Formula	Case	Method	Remark	Result
clean TiN (100) facet	MoCl5 adsorbed on a full inhibitor layer of pivalic acid (bound by tBuCOOH → C5H9O2* + ½ H2; 3.9 per nm²), less one molecule per cell,, A = 1.78 nm², P = 10 Pa	transition-state theory on rev-vdW-DF2//r2SCAN+rVV10	not checked against measurements; each molecule is taken to wait as the bound ion; the adsorbed precursor is ionized, so this holds only at about one per cell; with estimated vibrations	log10 of the equilibrium fractional coverage by the intact molecule, ignoring reactions (400 °C) -4.1
bare Ru(0001)	HfI4 adsorbed on a full inhibitor layer of aniline (bound by aniline → C6H6N* + ½ H2; 1.9 per nm²), less one molecule per cell,, 1.57 nm² cell, gas at 10 Pa	transition-state theory on r2SCAN+rVV10	not checked against measurements; with estimated vibrations	log10 of the equilibrium fractional coverage by the intact molecule, ignoring reactions (250 °C) 0.0
amorphous SiO2 with 4.1 OH per 100 Å² of surface	isopropoxodimethylaluminium adsorbed on a full inhibitor layer of bis(dimethylamino)dimethylsilane (bound by SiMe2(NMe2)2 + H* → SiC4H12N* + C2H7N; 2.1 per nm²), less one molecule per cell,, A = 1.45 nm², P = 10 Pa	transition-state theory on HSE06-D3(BJ)//r2SCAN+rVV10	not checked against measurements; one patch of a glass that a learned potential made; the reference layer relaxed to a lower form; the slab has a lower form; with estimated vibrations	log10 of the equilibrium fractional coverage by the intact molecule, ignoring reactions (250 °C) -0.3
β-Si3N4(0001) with 6.0 OH and 6.0 NH per nm²	dichlorobis(cyclopentadienyl)hafnium adsorbed, 1.50 nm² cell, gas at 10 Pa	transition-state theory on r2SCAN+rVV10	not checked against measurements; the slab has a lower form	log10 of the equilibrium fractional coverage by the intact molecule, ignoring reactions (250 °C) -7.2
clean W(110)	Mo(CO)6 adsorbed on a full inhibitor layer of 1,2,4-triazole (bound by triazole → C2H3N3*; 2.7 per nm²), less one molecule per cell,, A = 1.48 nm², P = 10 Pa	transition-state theory on r2SCAN+rVV10	not checked against measurements; with estimated vibrations	log10 of the equilibrium fractional coverage by the intact molecule, ignoring reactions (250 °C) 0.0
clean Cu(111)	bis(cyclopentadienyl)dimethylhafnium adsorbed, A = 0.88 nm², P = 10 Pa	transition-state theory on rev-vdW-DF2//r2SCAN+rVV10	this method missed its lab check on desorption	log10 of the equilibrium fractional coverage by the intact molecule, ignoring reactions (250 °C) -7.2
m-ZrO2(-111) hydroxylated with 4.5 bridging OH nm⁻²	HfCl4 adsorbed on a full inhibitor layer of aniline (bound by aniline + OH* → C6H6N* + H2O; 2.3 per nm²), less one molecule per cell,, A = 1.33 nm², P = 10 Pa	transition-state theory on r2SCAN+rVV10	not checked against measurements; with estimated vibrations	log10 of the equilibrium fractional coverage by the intact molecule, ignoring reactions (250 °C) 0.0
amorphous HfO2 with 6.7 OH per 100 Å² of surface	HfCl4 adsorbed on a full inhibitor layer of aniline (bound by aniline + OH* → C6H6N* + H2O; 4.2 per nm²), A = 1.19 nm², P = 10 Pa	transition-state theory on ωB97M-V//r2SCAN+rVV10	not checked against measurements; one patch of a glass that a learned potential made; with estimated vibrations	log10 of the equilibrium fractional coverage by the intact molecule, ignoring reactions (250 °C) -8.0
clean Mo(110)	MoCl5 adsorbed on a full inhibitor layer of p-toluidine (bound by toluidine → C7H8N* + ½ H2; 2.0 per nm²), less one molecule per cell,, A = 1.54 nm², P = 10 Pa	transition-state theory on optB88-vdW//r2SCAN+rVV10	not checked against measurements; with estimated vibrations	log10 of the equilibrium fractional coverage by the intact molecule, ignoring reactions (400 °C) 0.0
amorphous Al2O3 with 7.2 OH per 100 Å² of surface	MoCl5 adsorbed on a full inhibitor layer of aniline (bound by aniline + OH* → C6H6N* + H2O; 4.5 per nm²), less one molecule per cell,, A = 1.11 nm², P = 10 Pa	transition-state theory on r2SCAN+rVV10	not checked against measurements; one patch of a glass that a learned potential made; the adsorbed precursor has a lower state, perhaps behind a barrier; the slab has a lower form; with estimated vibrations	log10 of the equilibrium fractional coverage by the intact molecule, ignoring reactions (400 °C) -8.0